First-principles data

We ran r2SCAN molecular dynamics on the recoil ejection of O from the surface of initially adsorbate-free Al(111) slab with O added at an areal density of 7.3 nm⁻² (single recoil event of 10.56 eV, outermost O knocked outward at 0° to the surface normal, 3 O-Al bonds to the substrate, 0.83 nm² supercell at 0 K) and found that its outward normal displacement of O at t = 57.34 fs is 3.54 Å, its outward normal displacement of O at t = 72.28 fs is 4.06 Å and its outward normal displacement of O at t = 88.89 fs is 4.58 Å. We ran r2SCAN molecular dynamics on the recoil ejection of O from the surface of bare amorphous Al2O3 (kick along the outward normal to the O atom, which has 2 O-Al bonds to the surface and is outermost, 1.11 nm² cell at 0 K, one trajectory after a recoil of 11.21 eV) (remark: a learned potential made the glass) and found that its outward normal displacement of O at t = 4.73 fs is 0.54 Å, its outward normal displacement of O at t = 10.04 fs is 1.07 Å, its outward normal displacement of O at t = 15.4 fs is 1.50 Å, its outward normal displacement of O at t = 23.35 fs is 2.02 Å, its outward normal displacement of O at t = 32.5 fs is 2.52 Å and its outward normal displacement of O at t = 44.69 fs is 3.07 Å.